Computed values

crystal  case  method  remark  result
hexagonal wurtzite ZnO(0001) hydroxylated to 5.6 bridging OH per nm²  etch step *Zn + *OH + HF(g) + H2O(g) → *Zn-F + H2O(g) + H2O(g) (HF turning OH into H2O, with H2O as the proton's relay), simulation cell of 1.08 nm²  HSE06-D3(BJ)//r2SCAN+rVV10  not checked against measurements; a better way to the gas may need less; a higher saddle may lie on the way; other bonds change too; the polar slab has an unscreened field; the saddle covers only a later part of the step  max(E$_{later}$ − E$_{earlier}$) over all pairs of states on the reaction pathway, desorption included 2.52 eV
outward O diffusion at RhAl(110) (Al/Rh termination)  O coverage 1.3 nm⁻², lowest-energy subsurface site (depth ≤ 2.15 Å) → lowest-energy adsorption site  r2SCAN+rVV10 on rescaled rev-vdW-DF2 geometries  not checked against measurements  E$_{a}$ (overall, without ZPE) 0.13 eV
otherwise passivated Si(001)-(2×1):H surface  reaction SnH3* + H* → SnH2* + H2(g) (elimination from an adsorbed fragment; the group's H leaves with the other site's H) at the two atoms of one dimer (Ge-SnH3 and Ge-H), in-plane supercell area of 2.36 nm²  rev-vdW-DF2//r2SCAN+rVV10  not checked against measurements; the path ends above the lowest product, and the step's own rise may be far lower; the path's product lies well above the lowest  overall barrier E$_{b}$ (biggest climb from any state to a downstream state, up to and including desorption) 1.41 eV
out-diffusion of hydrogen at the (110) face of molybdenum  hydrogen overlayer of 10.7 atoms/nm² (6 per cell), most loosely bound atom migrating from its most stable interstitial site in the top 2.15 Å to its most stable adsorption site, others left adsorbed  rev-vdW-DF2  not checked against measurements; the saddle leads to a state with another adatom moved  E$_{a}$ (overall, without ZPE) 0.03 eV
α-AlF$_{3}$(01$\bar{1}$2) at the pentacoordinated surface site  ligand transfer F* + Sn(acac)2 → acac* + SnF(acac), which hands acac to a top Al atom (originally bonded to 5 F), surface area of 1.92 nm² per cell  rev-vdW-DF2//r2SCAN+rVV10  r2SCAN+rVV10 missed its lab check on barriers; a higher saddle may lie on the way; a lower path may exist; a more strongly bound state lies off this path; the saddle covers only a later part of the step; the saddle may be that of another motion  largest cumulative energy rise from any state to a later one on the reaction and desorption pathway 0.90 eV
migration of the B atom deeper into Rh at its (100) surface  1.7 × 10¹⁴ B atoms/cm², from the preferred adsorption site to the preferred site up to 2.15 Å below the surface  rev-vdW-DF2  not checked against measurements  E$_{a}$ (overall, without ZPE) 1.32 eV; ZPE correction to the activation energy -0.03 eV; rate prefactor ν at 300 °C 1.1e+13 s⁻¹
hydroxylated rutile SnO$_{2}$(110) with 4.7 terminal OH and 4.7 bridging OH per nm²  reaction O-H* + Sn(NEtMe)4 → O-Sn(NEtMe)3* + HNEtMe (first ligand exchange), A = 1.29 nm² per surface cell  rev-vdW-DF2//r2SCAN+rVV10  r2SCAN+rVV10 missed its lab check on barriers; a barrierless path may exist; a lower path may exist; other bonds change too; sensitive to the slab's thickness  max(E$_{j}$ − E$_{i}$) over all states i and later states j of the reaction path, including the desorbed state 0.87 eV
diffusion of subsurface H toward the stepped Ru(10$\bar{1}$5) surface  hydrogen overlayer of 9.9 atoms/nm² (10 per cell), most loosely bound atom migrating from its most stable interstitial site in the top 2.15 Å to its most stable adsorption site, others left adsorbed  r2SCAN+rVV10 on rescaled rev-vdW-DF2 geometries  not checked against measurements  E$_{a}$ (overall, without ZPE) 0.35 eV
pristine TiO$_{2}$-terminated (001) facet of SrTiO$_{3}$ in its tetragonal phase  etch step *Ti + *OH + HBr(g) → *Ti-Br + H2O(g) (HBr turning OH into H2O, with its Br going to Ti; once the site has reacted with 1 HBr), surface area of 1.21 nm² per cell  ωB97M-V//r2SCAN+rVV10  not checked against measurements; a barrierless path may exist; a higher saddle may lie on the way; the reference surface relaxed to a lower form  largest cumulative energy rise from any state to a later one on the reaction and desorption pathway 0.78 eV
α-cristobalite SiO2(101) with 4.9 single silanols per nm²  reaction O-Ru(C5H5)(CO)2* + H2O → O-Ru(OH)(CO)2* + CpH (co-reactant's ligand exchange; following O-H* + RuCpEt(CO)2 → O-Ru(C5H5)(CO)2* + C2H6; the grafted Ru is bonded to one O of the surface), 1.63 nm² cell  ωB97M-V//r2SCAN+rVV10  r2SCAN+rVV10 missed its lab check on barriers; the path ends above the lowest product, and the step's own rise may be far lower  max(E$_{j}$ − E$_{i}$) over all states i and later states j of the reaction path, including the desorbed state 3.36 eV
β-Ga$_{2}$O$_{3}$(010), hydroxylated, terminal OH 5.8 nm⁻², bridging OH 5.8 nm⁻²  reaction O-GaEt2* + OH → O-GaEt(OH)* + Et (ligand's substitution by a radical; following O-H* + GaEt3 → O-GaEt2* + C2H6; the grafted Ga is bonded to one O and one OH of the surface), A = 1.37 nm² per surface cell  HSE06-D3(BJ)//r2SCAN+rVV10  not checked against measurements; no saddle was found; the path ends above the lowest product, and the step's own rise may be far lower  max(E$_{j}$ − E$_{i}$) over all states i and later states j of the reaction path, including the desorbed state 0.37 eV
bixbyite-structure Y$_{2}$O$_{3}$(111) surface hydroxylated with 3.1 bridge-bonded OH per nm²  reaction O-H* + Y(MeCp)3 → O-Y(MeCp)2* + MeCpH (first ligand exchange), A = 1.94 nm² per surface cell  rev-vdW-DF2//r2SCAN+rVV10  r2SCAN+rVV10 missed its lab check on barriers; a higher saddle may lie on the way; the path ends above the lowest product, and the step's own rise may be far lower  max(E$_{j}$ − E$_{i}$) over all states i and later states j of the reaction path, including the desorbed state 1.19 eV